Calculated properties

## CoPtSi4Y2 (No. 38)
r²SCAN results
electric field gradient Vzz at Pt: -4.58 ×10²¹ V/m²
Pt-site field-gradient asymmetry parameter: 0.91

## CaGe4O12Y2 (No. 67)
r²SCAN results
hole Fröhlich parameter αh: 7.66

## CaCo4P4Zr (No. 123)
r2SCAN with spin–orbit coupling results
orbital magnetic moment of zirconium with spins along c: 0.009 μ_B
orbital magnetic moment of cobalt with spins along c: 0.028 μ_B
orbital contribution to the Zr magnetic moment with spins oriented along the a axis: 0.010 μ_B
orbital contribution to the Co magnetic moment with spins oriented along the a axis: 0.015 μ_B

## Br8Li5Mo (No. 65)
r2SCAN with spin–orbit coupling results
mL(Mo) with the spin axis along [0.73 1 0]: -0.012 μ_B
mL(Mo) with the spin axis along [1 −0.37 0]: -0.015 μ_B

## F12Hg6Na (No. 148)
r²SCAN results
electric field gradient Vzz at Hg: 5.92 ×10²¹ V/m²
Hg-site field-gradient asymmetry parameter: 0.74

## Ir3LaMn2 (No. 191)
r2SCAN with spin–orbit coupling results
orbital magnetic moment of lanthanum with spins along c: -0.035 μ_B

## MgIr4Zn2Sn (P4/mmm), 193Ir Mössbauer spectrum
r²SCAN results
quadrupole splitting ΔEQ of Ir: 0.45 mm/s
electric field gradient Vzz at Ir: 2.83 ×10²¹ V/m²
Ir-site field-gradient asymmetry parameter: 0.39

## Y3CuO6 (P-1), interstitial Cu
HSE06 results
remark: further charges may be stable
transition level ε(+2/+1) measured from the VBM: 0.79 eV
transition level ε(+2/+1) measured down from the CBM: 1.46 eV